DFT results

At the r2SCAN+rVV10 level, Tl2Pb2S3 (space group C2/m) (-1% biaxial strain in the (001) plane) shows a calculated electronic band gap of 0.46 eV.
According to HISS, BiCePd (space group P6_3/mmc, no. 194) (on the lattice of CePdSb) has a calculated electronic band gap of 0.00 eV.
At the GGA-PBEsol level, AlCo2Ni (space group P4/mmm, no. 123) shows a calculated electronic band gap of 0.00 eV.
According to r2SCAN meta-GGA, F6FeLa (space group Fm-3m, no. 225) (+1.6% biaxial strain in the (110) plane) has a calculated electronic band gap of 2.75 eV.
According to HSE06 hybrid DFT, MnSTe (space group F-43m, no. 216) (on the lattice of ReSTe) has a calculated electronic band gap of 0.21 eV.
According to GGA-PBEsol, ordered Cs0.5K0.5AgO2 (space group C2, no. 5) has a calculated electronic band gap of 1.29 eV.
According to mBEEF, AgCaGa2Si (space group Imm2, no. 44) (on the lattice of CaCuGa2Si) has a calculated electronic band gap of 0.00 eV.
At the DFT-LDA level, PdSe (space group P4_2/mmc, no. 131) (at 3 GPa) shows a calculated electronic band gap of 0.00 eV. Experiment gives PdSe (B34, P42/m) a band gap of 0.2 eV (polycrystal, thermal gap, n-type).